DFT results

At the rev-vdW-DF2 level, niobium triselenide (NbSe3) (Cmcm) shows a net magnetization of 0.0 Bohr magnetons per atom.

At the r²SCAN+rVV10 level, PtLa2BaO5 (P4/mbm) shows a net magnetization of 0.0 Bohr magnetons per atom.